Ge_Sb (site 2 of 3) in Ba2Rh3PdSb4 (C222) (1 of 12 replaced) was studied in r2SCAN+D3(BJ)-ATM (remark: doubtful: it includes the strain energy of another functional's geometry), where its substitution energy equals 0.46 eV.

The (11-20) surface plane of CsInVCl6 (P312) (13.0 Å thin film) was studied in HISS (remark: not the ground state), where its calculated band gap equals 3.31 eV.

Within MGGAC, neutral Sn_Mg (site 1 of 2) in Mg2SnZnO4 (Pm) (32-atom supercell) is found to have a calculated widest gap near the Fermi level of 1.060 eV and a calculated gap between filled and empty levels of 1.060 eV.

Within PBEsol, V3BC (Cmcm) is found to have a longitudinal speed of sound in a polycrystal of 9.212 km/s, a transverse speed of sound in a polycrystal of 5.376 km/s and an elastic Debye temperature of 827.2 K.

Within PET-OMat-S (machine-learned potential), ScTi5Co6 (Immm) is found to have a bulk modulus of 141 GPa.

Within PBEsol, Cu_Co in YTi2Co2 (I4/mmm) (1 of 10 replaced) is found to have a substitution energy of 0.69 eV.

Within r2SCAN+rVV10, a neutral Se-on-Pb antisite (next to 4 S and 2 Se) in Pb4S3Se (Fmm2) (32-atom cell, from the pure elements) (remark: doubtful: it includes the strain energy of another functional's geometry) is found to have a formation energy of 2.87 eV.

Within LDA, the (010) surface plane of AuAg4In (Cmmm) (12.5 Å thin film) (remark: doubtful) is found to have a work function of 4.40 eV.

A (001) film of BaSr (about 10 Å thick) was studied in PBEsol, where its calculated band gap equals 0.00 eV.

Within r2SCAN, the (101) surface of TaRu5Si4 (P4/mmm) (11.4 Å film) is found to have a mean distance to the nearest neighbour of 2.445 Å, a distance between the film's outermost nuclei of 10.62 Å and a shortest distance between two atoms of 2.347 Å.

Pb3O4 (P42/mbc) was studied in HSE06, where its calculated widest gap near the Fermi level equals 2.093 eV and its calculated gap between filled and empty levels equals 2.093 eV. As measured, it has a band gap of 2.14 eV (red lead).

Within r2SCAN, LaRhGa6 (P4/mmm) is found to have a density of states within about 0.4 eV of the Fermi level of 0.310 states/eV per atom.

Within BLYP, the (11-20) surface plane of Pb2CdSeTe2 (P3m1) (8.7 Å thin film) (remark: doubtful: it includes the strain energy of another functional's geometry) is found to have a surface energy of -0.06 J/m2.

Within r2SCAN, a (100) film of Co3Pt2Ni4 (about 11 Å thick (on the ordered crystal's own axes), with Cu for the outermost Ni) is found to have a work function of 4.76 eV.

Within rVV10, neutral V_Ni (6-fold site) in PdNi5Se8 (I-4m2) (28-atom supercell) is found to have a density of states within about 0.4 eV of the Fermi level of 0.637 states/eV per atom.

The (11-20) surface plane of Sc2In2S (R-3m) (5.2 Å thin film) was studied in PBEsol, where its work function equals 3.63 eV.